Simulation summary

optB88-vdW//rev-vdW-DF2 predicts that the elementary step H2* → 2H* on Ir(211) with an O precoverage of 9.1 × 10¹⁴ atoms/cm² (1.09 nm² cell) (remark: the same calculation in rev-vdW-DF2 missed its lab check on clean surfaces' barriers; the layer has a lower arrangement that the search missed; the search may have missed a lower arrangement of the layer; the saddle is mainly another motion than the bond's breaking; the clean surface's value is doubtful) has a transition-state energy relative to that on the clean surface, both referenced to the gas phase of 0.00 eV.

optB88-vdW//rev-vdW-DF2 predicts that the reaction MoHCp(CO)3* + O* → MoH(CO)3* + cyclo[CH(O)CHCHCHCH]* on Mo(110) precovered with 11.4 O per nm² (1.75 nm² cell) (remark: the same calculation in rev-vdW-DF2 missed its lab check on clean surfaces' barriers; the layer has a lower arrangement that the search missed; the barrier may be far too high, as the path may not begin at the reactant's lowest pose; only an estimate, as no saddle converged; the clean surface's cell may differ in width; the clean surface's value is doubtful) has a transition-state energy relative to that on the clean surface, both referenced to the gas phase of 3.57 eV.

optB88-vdW//rev-vdW-DF2 predicts that the reaction CH3OH* → CH3O* + H* on Ru(0001) precovered with 2.9 tmm per nm² (1.02 nm² cell, tmm: trimethylenemethane) (remark: the same calculation in rev-vdW-DF2 missed its lab check on clean surfaces' barriers; it binds differently on the clean surface) has a transition-state energy relative to that on the clean surface, both referenced to the gas phase of 0.64 eV.

rev-vdW-DF2 predicts that the reaction Rh(EtCp)(cod)* → Rh(EtCp)* + cod* on Rh(111) precovered with 5.7 NH per nm² (1.57 nm² cell, cod: 1,5-cyclooctadiene) (remark: this method missed its lab check on clean surfaces' barriers; the barrier may be too high, as the path starts above the reactants' lowest state; DFT didn't follow the whole path; it binds differently on the clean surface; the clean surface's value is doubtful) has a transition-state energy relative to that on the clean surface, both referenced to the gas phase of 1.68 eV.